a NiCoSi4(11-20) slab (R-3m, #166) (film thickness 7.5 Å) was studied in PBE, where its N(E) within ~0.2 eV of EF equals 0.434 states/eV per atom.
Au4MnSc (C2/m, #12) was studied in PBE, where its N(E) within ~0.2 eV of EF equals 0.425 states/eV per atom, its spin polarization near the Fermi level equals 17.91 % and its largest local spin magnetic moment μ_spin equals 3.949 μ_B.
Within PBEsol, a (110) slab of RhMn (thickness of about 8 Å, with substitution of the outermost Mn by Fe) is found to have a N(E) within ~0.2 eV of EF of 1.089 states/eV per atom, a spin polarization near the Fermi level of 24.25 % and a largest local spin magnetic moment μ_spin of 3.232 μ_B.
Within PBEsol, an Al4Ni3(001) slab (C2/m, #12) (film thickness 9.0 Å) is found to have a N(E) within ~0.2 eV of EF of 0.554 states/eV per atom.
Within optB86b-vdW, a Rh3Hf(111) slab (Pm-3m, #221) (film thickness 9.1 Å) is found to have a N(E) within ~0.2 eV of EF of 1.041 states/eV per atom.
Ta2AsP (Imm2, #44) was studied in r2SCAN, where its N(E) within ~0.2 eV of EF equals 0.122 states/eV per atom.
a CrNbHfN3(11-20) slab (P3m1, #156) (film thickness 9.5 Å) was studied in PBE (remark: doubtful), where its N(E) within ~0.2 eV of EF equals 0.523 states/eV per atom.
Within r2SCAN+rVV10, actinium dihydride (AcH2) (Fm-3m, #225) is found to have a N(E) within ~0.2 eV of EF of 0.286 states/eV per atom and a mean Fermi velocity ⟨vF⟩ of 5.983 10⁵ m/s.
A sheet of ZrSeTe (P3m1) (3 layers) was studied in BLYP, where its N(E) within ~0.2 eV of EF equals 0.240 states/eV per atom.
Within PBE+D3(BJ), body-centered cubic gold is found to have a N(E) within ~0.2 eV of EF of 0.292 states/eV per atom and a mean Fermi velocity ⟨vF⟩ of 13.76 10⁵ m/s.
a NbTiB2(010) slab (Amm2, #38) (film thickness 9.9 Å) was studied in PBE, where its N(E) within ~0.2 eV of EF equals 0.648 states/eV per atom.
Within PBE, a VTi2Zr3C6(010) slab (C2/m, #12) (film thickness 4.8 Å) is found to have a N(E) within ~0.2 eV of EF of 0.563 states/eV per atom.
a tetragonal tungsten disilicide(001) slab (film thickness 15.7 Å) was studied in PBE, where its N(E) within ~0.2 eV of EF equals 0.377 states/eV per atom.
a W2Si3Ge(010) slab (Amm2, #38) (film thickness 4.6 Å) was studied in PBEsol (remark: doubtful), where its N(E) within ~0.2 eV of EF equals 0.790 states/eV per atom.
Within PBEsol, an Al2AgNi(11-20) slab (R-3m, #166) (film thickness 7.0 Å) is found to have a N(E) within ~0.2 eV of EF of 0.618 states/eV per atom.
Within PBEsol+D3(BJ), α-tin monoxide is found to have a N(E) within ~0.2 eV of EF of 0.043 states/eV per atom.
In4CuLi (I422, #97) was studied in PBE, where its N(E) within ~0.2 eV of EF equals 0.417 states/eV per atom.
Within r2SCAN, a Sn2HgAu9(100) slab (C2, #5) (film thickness 8.8 Å) is found to have a N(E) within ~0.2 eV of EF of 0.291 states/eV per atom.
Within rev-vdW-DF2, a two-dimensional (2D) nanosheet of InTaPI (P3m1, #156) (3-layer-thick film) is found to have a N(E) within ~0.2 eV of EF of 0.574 states/eV per atom.
a NiAs-type nickel bismuthide(10-10) slab (film thickness 3.6 Å) was studied in PBE, where its N(E) within ~0.2 eV of EF equals 1.297 states/eV per atom.
Within r2SCAN, a NiPdGe2(010) slab (Pmc21, #26) (film thickness 17.8 Å) is found to have a N(E) within ~0.2 eV of EF of 0.374 states/eV per atom.
Within AM05, the (101) surface of TaP4 (P4/mmm) (10.8 Å film) is found to have a N(E) within ~0.2 eV of EF of 0.441 states/eV per atom.
Within optB88-vdW, a (11-20) slab of tungsten carbide (WC) (thickness of about 9 Å, with substitution of the outermost C by As) is found to have a N(E) within ~0.2 eV of EF of 0.452 states/eV per atom.
Within PBEsol, a NiPdSi2(001) slab (P21, #4) (film thickness 4.6 Å) is found to have a N(E) within ~0.2 eV of EF of 0.385 states/eV per atom.
a Mo2WNb2(0001) slab (R-3m, #166) (film thickness 13.8 Å) was studied in optB86b-vdW, where its N(E) within ~0.2 eV of EF equals 0.780 states/eV per atom.
Within PBEsol, a (001) film of VC (about 8 Å thick, with Zr for the outermost V) is found to have a N(E) within ~0.2 eV of EF of 0.480 states/eV per atom.
Within r2SCAN, the (110) surface plane of niobium diarsenide (NbAs2) (I4/mmm, #139) (film thickness 4.8 Å) is found to have a N(E) within ~0.2 eV of EF of 0.632 states/eV per atom.
The (001) surface of CrB-type CaSi (Cmcm) (5.8 Å film) was studied in revPBE+D3(BJ), where its N(E) within ~0.2 eV of EF equals 1.092 states/eV per atom.
Within LDA, an AlMnY(100) slab (P4/nmm, #129) (film thickness 4.2 Å) (remark: doubtful) is found to have a N(E) within ~0.2 eV of EF of 0.908 states/eV per atom.
Within PBEsol, WGeSi (I4mm) is found to have a N(E) within ~0.2 eV of EF of 0.158 states/eV per atom, a mean Fermi velocity ⟨vF⟩ of 5.013 10⁵ m/s, a Voigt–Reuss–Hill shear modulus of 167.5 GPa, a Young's modulus (Voigt–Reuss–Hill average) of 397.9 GPa, a second-order elastic constant C11 of 385.6 GPa and a second-order elastic constant C12 of 137.2 GPa.
Within LDA, a sheet of TaSSe (R3m) (1 layer) is found to have a N(E) within ~0.2 eV of EF of 0.818 states/eV per atom.
Within PBE, NiRu (C2/m, #12) is found to have a N(E) within ~0.2 eV of EF of 1.132 states/eV per atom and a mean Fermi velocity ⟨vF⟩ of 3.366 10⁵ m/s.